Sc₈BiSbSe₆ (space group Cmmm); PBEsol; volume 21.2 Å³/atom
BaIrGeO₆ (space group P312), (112̄0) face, slab thickness = 7.7 Å; PBEsol (remark: not the ground state); work function 5.87 eV
ordered Ga₀.₇₅Al₀.₂₅N (space group R3m), C replacing N (site 4 of 4), 1 out of 16; r2SCAN; lattice constant a 3.167 Å; lattice constant c 31.09 Å; mean distance from the doped site to its 4 nearest neighbours 1.966 Å; change in volume per atom 1.033 %
Sr4Ca3Zn2 (space group C2/m), (010) surface, 8.5 Å film; HSEsol (remark: doubtful: it includes the strain energy of another functional's geometry); surface energy 0.48 J/m2
Ti-Mn-Ir compound Ti₄MnIr (space group P4/mmm), (1 1 0) face, slab thickness = 8.5 Å; r2SCAN (remark: doubtful); density of states within about 0.2 eV of the Fermi level 0.935 states/eV per atom; spin polarisation near the Fermi level -22.18 %; largest spin moment on one atom 3.501 μB
Ca-Rh-Zn compound Ca₃RhZn₃ (space group P1̄), La replacing Ca (8-fold site), 1 out of 12; PET-OMat-S (machine-learned potential); substitution energy -0.39 eV
molybdic anhydride-II, Pd replacing Mo, 1 out of 8; LDA (remark: doubtful: it includes the strain energy of another functional's geometry); substitution energy 10.12 eV
Pb₄SnSe₂Te₃ (space group C2/m), Bi replacing Te (site 2 of 2), 1 out of 9; r2SCAN (remark: doubtful: the cells may differ in a second way, such as a distortion that only some of them made, so their differences needn't come from the stated change); lattice constant a 7.935 Å; lattice constant b 4.477 Å; lattice constant c 18.40 Å; mean distance from the doped site to its 6 nearest neighbours 3.202 Å; change in volume per atom 0.721 %
ZrCoGe (space group Pnma); LDA; calculated band gap 0.00 eV
IrIn₆Se₂S (space group P1); HSE06 (remark: doubtful: it includes the strain energy of another functional's geometry); energy of formation -0.37 eV/atom
TaMoS₃Se (space group Cm), I replacing S (site 1 of 3), 1 out of 18; r2SCAN (remark: doubtful: it includes the strain energy of another functional's geometry); substitution energy 0.77 eV
InSb₅Se₄Te₅ (space group Cm); sX-LDA; calculated smallest direct gap 0.599 eV
La2PoTe (space group P4/mmm); PBEsol; bulk modulus 58 GPa
tolbachite (copper dichloride), 2D form, 5L; rev-vdW-DF2; mean distance to the nearest neighbour 2.286 Å; height between the outermost atoms 25.49 Å; mean spacing of the layers 5.684 Å
ordered Mg₀.₅Cd₀.₂₅Hg₀.₂₅Te (space group P3m1), (112̄0) face, slab thickness = 6.9 Å; PET-OMAD-S (machine-learned potential); surface energy 0.27 J/m2
Mg3BN3 (space group P63/m), neutral B interstitial, 28-atom cell; r2SCAN; net spin moment of the cell 1 μB; largest spin moment on one atom 0.302 μB